Simulation summary

Formula & Space group & System & Functional & Remark & Electron affinity [eV] & experiment \\
\hline
fluorite CdF2 (111) & Fm-3m & thickness t = 9.5 Å & DFT (PBEsol) & - & 5.33 & CdF2 (fluorite, Fm-3m): electron affinity 4 eV (single crystal, photoemission yield) \\
monoclinic In3GaSe4 & Cm & two-dimensional (2D) nanosheet, number of layers: 1 & HSE06@PBE & doubtful & 4.16 & - \\
HfTiO4 & - & (100) film, about 12 Å thick (on the ordered crystal's own axes), with Se for the outermost O & HSEsol & - & 4.27 & - \\
trigonal AlBNP (11-20) & P3m1 & thickness t = 9.5 Å & MS2 & - & 3.24 & - \\
GeS & - & two-dimensional (2D) nanosheet & hybrid DFT (HSE06) & - & 3.08 & - \\
BiSbTe3 & - & two-dimensional (2D) nanosheet & DFT (r2SCAN) & doubtful & 4.25 & - \\
wurtzite ZnTe (10-10) & P6_3mc & thickness t = 7.5 Å & PW91 & - & 3.61 & ZnTe (F-43m): electron affinity 3.5 eV (300 K) \\
rhombohedral Li2NbBiO6 (11-20) & R-3 & thickness t = 10.4 Å & DFT (PBEsol) & - & 6.14 & - \\
tetragonal Pb3Sn2SeTe4 (100) & I4mm & thickness t = 6.7 Å & DFT (r2SCAN) & - & 4.10 & - \\
monoclinic SnSi2N4 (010) & P2_1/m & thickness t = 6.1 Å & PBEsol+D3(BJ) & - & 5.06 & - \\
monoclinic BiSbSeTe2 & P2_1/m & two-dimensional (2D) nanosheet, thickness of 2 layers & PBE+D3 & - & 4.49 & - \\
Cr2O2BrCl & - & sheet & PBE+U & - & 4.84 & - \\